Calculated properties

additional Br atom in a-TiSi, in one cell, at the highest saddle of the easiest endless path, with nearby atoms Ti 2.42, Ti 2.52, Ti 2.55, Si 2.56, Ti 2.56, Si 2.77, Ti 2.77 Å away, without zero-point energy by RPBE on rescaled r²SCAN geometries (remark: not checked against measurements; an unconverged hop may be higher; the chain of hops may not join up in DFT; for H in metallic glasses such barriers are mostly above the measured ones; a learned potential made the glass) → activation energy of permeability (per atom, from Br₂ gas) 3.11 eV